Calculated properties

crystal	space group	functional	remark	highest phonon wavenumber at q = 0 (without LO–TO splitting) [cm-1]
AgCu7	P4/mmm, No. 123	DFT (r2SCAN)	without LO-TO splitting	250
CrMn2Ru	Fm-3m, No. 225	DFT-PBEsol	doubtful; without LO-TO splitting	232